{"compound": "Sr₂AlCrAsO₃", "space_group": "P4/nmm", "method": "r²SCAN", "bulk elastic modulus [GPa]": 99}
{"compound": "Na₂CeMnO₄", "space_group": "P2/m", "method": "r²SCAN+U", "bulk elastic modulus [GPa]": 87}
{"compound": "RbMn₄S₈", "space_group": "R3̄m", "method": "r²SCAN", "bulk elastic modulus [GPa]": 25}
{"compound": "cinnabar-type mercury selenide", "method": "r²SCAN+rVV10", "bulk elastic modulus [GPa]": 25, "expt.": "HgSe (zincblende, F-43m): bulk modulus 51.7 GPa"}
{"compound": "InVO4", "space_group": "I-4", "method": "r²SCAN+rVV10", "bulk elastic modulus [GPa]": 6, "expt.": "InVO4 (CrVO4-type, Cmcm): bulk modulus 69 GPa"}
{"compound": "SrIr3B2", "space_group": "P6/mmm", "method": "r²SCAN", "bulk elastic modulus [GPa]": 235}
{"compound": "Th₂Ir₅B₄", "space_group": "Fmmm", "method": "r²SCAN", "bulk elastic modulus [GPa]": 241}
{"compound": "BaIr₂O₆", "space_group": "P3̄1m", "method": "r²SCAN", "bulk elastic modulus [GPa]": 96}
{"compound": "TlCu₃Te₃", "space_group": "R3̄", "method": "r²SCAN", "bulk elastic modulus [GPa]": 30}
{"compound": "Pr₂Au₅Zn₅", "space_group": "Cmmm", "method": "r²SCAN+rVV10", "bulk elastic modulus [GPa]": 114}
{"compound": "Tb4Zn5Ge6", "space_group": "Cmc21", "method": "r²SCAN", "bulk elastic modulus [GPa]": 78}
{"compound": "Rb2NiAs2", "space_group": "Cmcm", "method": "r²SCAN", "bulk elastic modulus [GPa]": 22}